{"formula": "SnGeSSe₃", "sg": "P3m1", "case": "+1.6% isotropic strain within the (0001) plane", "xc": "HSE06+D3", "perpendicular strain ε_⊥ along the (0001) normal [%]": -1.039}
{"formula": "Hf₄Se₇Te", "sg": "P3m1", "case": "-4.5% isotropic strain within the (0001) plane", "xc": "r2SCAN+D3(BJ)", "perpendicular strain ε_⊥ along the (0001) normal [%]": 1.926}
{"formula": "SnPt₃Te₈", "sg": "P3̄m1", "case": "+2% isotropic strain within the (0001) plane", "xc": "r2SCAN+D3(BJ)", "perpendicular strain ε_⊥ along the (0001) normal [%]": -2.393}
{"formula": "W3GaC2", "sg": "P63/mmc", "case": "-1.6% biaxial strain in the (0001) plane", "xc": "r²SCAN", "perpendicular strain ε_⊥ along the (0001) normal [%]": 1.590}
{"formula": "R-phase NiTi", "sg": "P3̄", "case": "-1% isotropic strain within the (0001) plane", "xc": "r²SCAN", "perpendicular strain ε_⊥ along the (0001) normal [%]": 1.383}
{"formula": "Zr2SnS6", "sg": "P-3m1", "case": "-3.6% biaxial strain in the (0001) plane", "xc": "HSE06+D3", "perpendicular strain ε_⊥ along the (0001) normal [%]": 1.541}
{"formula": "diiron silicide (Fe₂Si)", "sg": "P3̄m1", "case": "-1% isotropic strain within the (0001) plane", "xc": "PBEsol", "perpendicular strain ε_⊥ along the (0001) normal [%]": 0.663}
{"formula": "Ba₂IrAu", "sg": "R3m", "case": "-1.2% isotropic strain within the (0001) plane", "xc": "r²SCAN", "perpendicular strain ε_⊥ along the (0001) normal [%]": 0.529}
{"formula": "LiTlTiF6", "sg": "P312", "case": "+1.5% biaxial strain in the (0001) plane", "xc": "HSE06", "perpendicular strain ε_⊥ along the (0001) normal [%]": -1.051}
{"formula": "TaWIr₆", "sg": "P6̄m2", "case": "+1% isotropic strain within the (0001) plane", "xc": "r²SCAN", "perpendicular strain ε_⊥ along the (0001) normal [%]": -0.585}
{"formula": "In3GaPAs3", "sg": "P3m1", "case": "+1.5% biaxial strain in the (0001) plane", "xc": "r²SCAN", "perpendicular strain ε_⊥ along the (0001) normal [%]": -0.704}
{"formula": "Zr₂NiSbP", "sg": "P6₃/mmc", "case": "+1.2% isotropic strain within the (0001) plane", "xc": "r²SCAN", "perpendicular strain ε_⊥ along the (0001) normal [%]": -1.655}